formula & symmetry & system & method & result \\
\hline
orthorhombic NaCuIn$_{2}$Se$_{4}$ & Fmm2 & - & TASK & onset of strong absorption (10 per μm) 2.064 eV; reflectance at 589 nm 22.76 %; refractive index at 589 nm 2.705; extinction coefficient at 589 nm 0.529; refractive index at 193 nm 2.079; extinction coefficient at 193 nm 1.246 \\
monoclinic MgPb$_{3}$S$_{4}$ & C2/m & +2% biaxial strain in (001), no Poisson relaxation & LDA & hole mass (harmonic mean over directions) 0.246 m_e \\
tetragonal SrO$_{2}$ & I4/mmm & uniaxial strain ∥ [100]: -2% & r2SCANh & calculated band gap 4.31 eV \\
tetragonal FeCo$_{5}$Al$_{4}$ & P4/mmm & P = 5 GPa & PBEsol & volume 11.0 Å³/atom \\